Compound & Space group & Functional & Formation energy [eV atom⁻¹] \\
\hline
ordered RuGa₀.₅Al₀.₅ & P4/mmm, no. 123 & r²SCAN & -0.5 \\
DyCuPb & P6₃/mmc, no. 194 & r²SCAN & -0.5 \\
CaLaPt5Ge2 & P4/mmm & r²SCAN & -0.9 \\
Ba₃Au₂Ge₂ & Immm, no. 71 & r²SCAN & -0.7 \\
YAgAu₄Al₂ & R-3m, no. 166 & r²SCAN & -0.5 \\
HoAsSe & Pnma & r²SCAN & -1.7 \\
Ca3Si3O8(OH)2 & P-1 & r²SCAN & -2.9 \\
Bi₄MnS₇ & C2/m, no. 12 & r2SCAN+rVV10 & -0.6 \\